Computed values

Al2NP (space group P3m1), neutral P vacancy, under -2% of biaxial strain in the (0001) plane (on the ordered crystal's own axes), 36-atom cell, from the pure elements by GGA-PBEsol => formation energy 0.65 eV
Cd2ZnS3 (space group Imm2), neutral Zn vacancy, 30-atom cell by vdW-DF-cx (remark: doubtful: the moment doesn't fit the electron count, so bands are partly filled on this k-mesh) => net spin moment of the cell 1.002 μB, largest spin moment on one atom 0.175 μB